| formula | space group | case | theory | remark | result |
|---|---|---|---|---|---|
| HfPtBiKO6 | R3, #146 | - | r2SCAN+rVV10 | - | crystallographic density Dx 9.20 g/cc; cohesive energy per atom 5.29 eV atom⁻¹ |
| potassium chromium technetium oxide (K2CrTcO6) | Fm-3m, #225 | - | r2SCAN+U | - | E_f -1.93 eV atom⁻¹ |
| cesium mercury antimonide (CsHg4Sb3) | P4/mmm, #123 | - | r2SCAN | - | modulus of elasticity in shear 14 GPa; Young's modulus of elasticity 37 GPa |
| Heusler VFe2Si | - | transition: Néel | r2SCAN linear response, mean field | - | linear-response MFA antiferromagnetic transition temperature T_N 482 K |
| lithium niobium nitride (LiNbN2) | P63/mmc, #194 | element: Li | PBEsol, harmonic | - | lowest zone-centre optic phonon wavenumber calculated with PBEsol (negative when imaginary) 29 1/cm; highest Γ-point phonon frequency without LO-TO splitting (PBEsol) 656 1/cm; lowest cell-doubling zone-boundary phonon frequency from PBEsol (imaginary frequencies given as negative) -59 1/cm; most negative phonon frequency (PBEsol, 0 if no imaginary modes) -59 1/cm; maximum phonon frequency (PBEsol) 692 1/cm |
| In3GaS4 | P21/m | - | r2SCAN | - | crystallographic density Dx 4.65 g/cc; energy relative to competing phases 28 meV/atom; cohesive energy per atom 3.43 eV atom⁻¹ |
| Pb2Te2O7 | Ima2 | - | r2SCANh | - | E_f -1.05 eV atom⁻¹ |
| calcium zinc germanide (Ca3Zn5Ge) | Imm2, #44 | - | r2SCAN | - | net magnetic moment μ 0.00 Bohr magnetons per atom |
| lutetium iron silicide (LuFe4Si2) | P42/mnm, #136 | - | r2SCAN | - | cell volume per atom 13.9 Å³ per atom |
| potassium gallium sulfide (KGaS2) | I-42d, #122 | - | PBE | - | net magnetic moment μ 0.00 Bohr magnetons per atom |
| KInI2 | P4/mmm | - | r2SCAN | - | crystallographic density Dx 3.90 g/cc; energy relative to competing phases 17 meV/atom; cohesive energy per atom 2.55 eV atom⁻¹ |
| lithium manganese chromium oxide (LiMnCrO3) | C2, #5 | double counting: following, kelvin: 600 | PBEsol+DMFT at 600 K | - | spectral weight on magnetic ions normalised to the total at the poorer edge of the DMFT energy gap, assigned 0 if there is no gap or a broad band sets it 62 %; average long-lived magnetic moment of the Mn atoms from DMFT 4.8 μ_B |
| potassium sodium titanium oxide (KNaTi2O4) | R-3m, #166 | - | r2SCAN | the magnetic order is undecided | net magnetic moment μ 0.00 Bohr magnetons per atom |
| cobalt indium chromium sulfide (Co2In2Cr7S16) | R3m, #160 | - | r2SCAN | - | net magnetic moment μ 0.67 Bohr magnetons per atom |
| EuPd2Au intermetallic | P4/mmm, #123 | - | r2SCAN+U | - | ΔE(2+ → 3+) 0.07 eV per ion; volume contraction on going from the divalent to the trivalent state 2.8 % |
| Ca3MgSi2O8 | C2/c | - | r2SCAN | - | calculated smallest direct band-gap energy Eg,dir 5.83 eV |